Computed values

ordered Ti0.25Zr0.75O2 (space group I4/mmm)
functional: r2SCAN meta-GGA
remark: doubtful: it includes the strain energy of another functional's geometry
formation enthalpy: -3.50 eV per atom